Task: estimate the DFT-HSE06 result for Al2Te3 (Cc).
Answer: calculated minimum vertical gap between the valence and conduction bands 2.27 eV and bandgap calculated with spin–orbit coupling (SOC) 1.99 eV
Experimentally, Al2Te3 (hexagonal, P63mc) has a band gap of 2.3 eV. Experimentally, Al2Te3 (phase not stated) has a band gap of 2.4 eV.